First-principles data

- Ir3Zn in C2/m: r²SCAN density of states at the Fermi level with spin-orbit coupling 0.72 per eV per atom, atomisation energy per atom including spin-orbit effects 5.25 eV atom⁻¹
- HfCuGa in P63mc: r²SCAN density of states at the Fermi level with spin-orbit coupling 0.19 per eV per atom
- PdAg3Au8 in P-1: r²SCAN density of states at the Fermi level with spin-orbit coupling 0.27 per eV per atom
- monoclinic Ca5Pt in C2/m: r²SCAN density of states at the Fermi level with spin-orbit coupling 0.65 per eV per atom, atomisation energy per atom including spin-orbit effects 2.91 eV atom⁻¹
- monoclinic RhPt3Cu in P21/m: r²SCAN density of states at the Fermi level with spin-orbit coupling 1.25 per eV per atom, atomisation energy per atom including spin-orbit effects 4.94 eV atom⁻¹
- monoclinic La4IrPtAg2 in P2/m: r²SCAN density of states at the Fermi level with spin-orbit coupling 0.75 per eV per atom
- Hf2AuC in P63/mmc: r²SCAN density of states at the Fermi level with spin-orbit coupling 0.68 per eV per atom
- AgPdTe2 in Pmma: r²SCAN density of states at the Fermi level with spin-orbit coupling 0.50 per eV per atom
- orthorhombic Ta3W in Cmcm: r²SCAN density of states at the Fermi level with spin-orbit coupling 0.93 per eV per atom, atomisation energy per atom including spin-orbit effects 7.58 eV atom⁻¹
- tetragonal La2Ni3IrAs4 in P-4m2: r²SCAN density of states at the Fermi level with spin-orbit coupling 0.37 per eV per atom
- CaAu8Sn3 in R3m: r²SCAN density of states at the Fermi level with spin-orbit coupling 0.29 per eV per atom
- tetragonal Hf2GaAs3 in P-4m2: r²SCAN density of states at the Fermi level with spin-orbit coupling 0.28 per eV per atom